Simulation summary

crystal & space group & system & method & remark & result \\
\hline
laitakarite (Bi$_4$Se$_3$) & - & - & SCAN0 & doubtful & theoretical largest spacing between adjacent energy levels near the Fermi level 0.672 eV; theoretical electronic gap between occupied and empty levels 0.672 eV \\
KCu$_2$NbSe$_4$ & Pm, no. 6 & substitutional antimony impurity at the selenium site (SbSe) (next to 1 Cu and 1 Nb), substituted fraction x = 1/16 & r2SCAN & - & total spin moment per cell 1 Bohr magnetons; maximum atom-resolved spin moment 0.253 Bohr magnetons \\
pyrite PdN2 & Pa-3 & - & PBEsol & doubtful & ΔH$_f$ 0.35 eV/atom \\
ordered Hf$_{0.6}$Zr$_{0.4}$Se$_2$ & - & neutral hafnium antisite on the zirconium site (HfZr) in a sheet, periodic cell with 30 atoms & optB86b-vdW & - & conduction band minimum below the vacuum level 5.18 eV \\
BaCd & Pmma & - & PBEsol & - & V/N 35.7 A^3/atom \\
Ba$_3$ScNb$_2$O$_9$ & P$\bar{3}$m1, no. 164 & neutral niobium vacancy defect (VNb), periodic cell with 30 atoms & PBEsol & - & avg. 1NN radial relaxation around the defect (+ outward, − inward) 0.158 Å; largest displacement of a host atom 0.253 Å \\
(110)-oriented Y$_2$NiIn surface & P4/mmm, no. 123 & 4.8 Å thick film & MGGAC & - & density of states within about 0.2 eV of the Fermi energy 0.730 states/eV per atom \\
(101)-oriented Ti$_5$Rh$_4$Pd surface & P4/mmm, no. 123 & 11.5 Å thick film & r2SCAN+D3(BJ) & - & specific surface energy 2.72 J m-2 \\
NiCu$_5$Al$_4$ & P3m1, no. 156 & substitutional tin impurity at the aluminum site (SnAl) (site 1 of 4), x_Sn = 25% & r2SCAN & - & spin polarisation in the vicinity of the Fermi level -26.46 % \\
stannite Cu2ZnGeS4 & I-42m & Bi substituting for Ge, 1 in 4 & BEEF-vdW & - & energy of substitution 1.21 eV \\
Ti$_6$AlAs$_2$ & P31m, no. 157 & neutral arsenic vacancy defect (VAs), 27-site supercell, all Δμ = 0 relative to the elemental phases & r2SCAN-L & doubtful: it includes the strain energy of another functional's geometry & defect formation enthalpy ΔH$_f$ 4.26 eV \\
Ba$_2$N$_2$At & P$\bar{1}$, no. 2 & substitutional lanthanum impurity at the barium site (LaBa), substituted fraction x = 1/12 & PBEsol & - & density of states within about 0.4 eV of the Fermi energy 0.377 states/eV per atom \\
MgCdSi$_2$P$_4$ & I$\bar{4}$, no. 82 & substitutional antimony impurity at the cadmium site (SbCd), substituted fraction x = 1/4 & r2SCAN & - & lattice constant a 5.801 Å; cell parameter along the c axis 10.09 Å; average distance from the impurity site to the 4 nearest atoms 2.692 Å; per-atom volume change ΔV/V$_0$ 1.140 % \\
Sc$_4$GaAl$_2$N$_7$ & Cm, no. 8 & - & MVS & - & theoretical largest spacing between adjacent energy levels near the Fermi level 1.243 eV; theoretical electronic gap between occupied and empty levels 1.243 eV \\
GaB2P3 & P3m1 & Mg substituting for Ga (site 1 of 2), 1 in 8 & PET-OMAD-S+D3(BJ) (machine-learned potential) & - & energy of substitution 0.23 eV \\
Cs4CrTe4 & I-42m & - & BEEF-vdW & doubtful & electron band mass 1.68 m_e \\